* Co adatom at a close-packed Pt(100) step: transition-state theory on RPBE with r²SCAN+rVV10's prefactor (remark: the same calculation in r2SCAN+rVV10 missed its lab check on barriers; the prefactor is assumed, and may be tenfold off) rate per path of descending the step by exchange (25 °C) 88 s⁻¹, rate per path of descending the step by exchange (100 °C) 13000 s⁻¹, rate per path of descending the step by exchange (250 °C) 3.6e+06 s⁻¹, rate per path of descending the step by exchange (400 °C) 8.4e+07 s⁻¹